Computed values

Calculations on orthorhombic GaInO5Ti [Pnma] with r2SCAN meta-GGA yield a ΔH_f of -2.4 eV atom⁻¹.